Simulation summary

## ZrSnO4 in P2/c, temperature: 300
Boltzmann equation in r²SCAN results
κl,avg at T = 300 K (r²SCAN): 12.2 W m-1 K-1
lowest directional κL at 300 K (r2SCAN, phonon BTE): 10.00 W m-1 K-1
κph anisotropy ratio (max/min, 300 K, r2SCAN-BTE): 1.37
average frequency-normalised phonon linewidth at 300 K (Boltzmann transport, r2SCAN): 1.33 %
relative coherence contribution to the lattice thermal conductivity at 300 K (BTE, r2SCAN): 3.13 %

## AlCdSbTe in #160
HSE06 results
computed minimum vertical gap between the valence and conduction bands: 1.70 eV
computed Eg^SOC: 1.44 eV